1. CS2 (space group R-3m): HSE06+D3 (remark: doubtful) mean electron mass 1.30 m_e
2. monoclinic Hg3S2Te (space group Cc), Cc configuration: DFT (r2SCAN) (remark: doubtful) energy of formation -0.18 eV/atom
3. rhombohedral ClF6K (space group R-3m), -0.8% (11-20) biaxial strain: DFT-PBEsol volume 15.2 Å³/atom
4. tetragonal Al2Ir3Nb (space group P4/mmm): PET-MAD-S 1.6 (machine-learned potential) (remark: without LO-TO splitting) top optical phonon 406 cm-1